Simulation summary

At the r2SCAN + T-matrix and Boltzmann transport level, Zn on Zr's site in monoclinic ZrO2 (P21/c) (charge -2, no free-carrier scattering, 1e20 defects/cm³, averaged over directions) (remark: this method missed its lab check on dopants that give free carriers; the defect's scattering is probably a little low; the host's anharmonic force constants fit less well than usual) shows a lattice thermal conductivity κ$_L$ at 300 K including only the force-constant perturbation of the defect of 8.30 W/(m·K).
At the RPBE + transition-state theory with r2SCAN vibrations level, the Ir vacancy on fcc Ir(100) (ideal cut) (remark: the same calculation in r2SCAN missed its lab check on pure metals' adatoms) shows a log10 of the defect diffusivity in cm²/s at 300 °C of -14.3, a log10 of the surface diffusivity δD_s in cm³/s at 100 °C of -36.6, a log10 of the surface diffusivity δD_s in cm³/s at 300 °C of -26.8 and a log10 of the surface diffusivity δD_s in cm³/s at 400 °C of -24.1.
According to RPBE//r2SCAN+rVV10, the reaction SiMe3(NMe2) → C5H14NSi* + H* (by C-H scission; SiMe3(NMe2) = (dimethylamino)trimethylsilane) on Ru(0001) precovered with one monolayer of H in threefold fcc hollows (1.01 nm² periodic slab model) (remark: not checked against measurements) has a ΔE$_{rxn}$ (separated reactants → adsorbed products) of 1.75 eV.
According to r²SCAN, migration of the Ga interstitial in alpha-quartz SiO$_2$ (path: the lowest for long-range travel along one line, charge +3) (remark: a rival form or path lies close; not checked against measurements) has a ΔV$_m$ (> 0 if the migration barrier rises under compression) of -3.6 Å3, a ∂E$_m$/∂ε$_{biax}$ in the (001) plane, tensile strain positive of -15 meV/%, a (∂E$_m$/∂ε)_min over orientations, uniaxial stress along [100], tension positive of -26 meV/% and a largest (most positive) strain coefficient of the migration energy among orientations, under uniaxial tension along [100] of 29 meV/%.